Simulation summary

VLaO₃, (100)-cut slab, around 8 angstroms thick, outermost oxygen swapped out for sulfur; HSEsol; electron affinity (EA): 4.67 eV
CoAs₂O₆ (112̄0) surface (P3̄1m, #162), 4.8 Å thick film; r2SCAN (remark: not the ground state); electron affinity (EA): 5.65 eV
Ga₃In₃STe₅, 2D slab; PBEsol (remark: doubtful); electron affinity (EA): 3.99 eV
IrF3 (R-3c), (10-10) surface, 5.7 Å film; r2SCAN+rVV10; electron affinity (EA): 5.81 eV
MgCd4Se2Te3 (R3m), (11-20) surface, 8.9 Å film; SCAN; electron affinity (EA): 3.98 eV
HfLi₂Na₂O₄ (001) surface (C2/m, #12), 18.4 Å thick film; BEEF-vdW; electron affinity (EA): 1.78 eV
ZrSSe (P2/m, #10), 2D slab, 4L; r2SCAN+rVV10; electron affinity (EA): 5.42 eV
SnPtS2Se2 (C2/m), sheet, 2 layers; HSE06+D3; electron affinity (EA): 4.72 eV
HgFr₂F₂Cl₂ (100) surface (I4/mmm, #139), 7.4 Å thick film; HSE06; electron affinity (EA): 2.74 eV
TiGeN2O (Cc), (010) surface, 12.0 Å film; AM05; electron affinity (EA): 3.04 eV
In2Al3P4Sb (Cm), (010) surface, 6.1 Å film; HISS; electron affinity (EA): 4.73 eV
InCd₂NaS₄ (100) surface (I4̄2m, #121), 15.1 Å thick film; HSE06; electron affinity (EA): 4.32 eV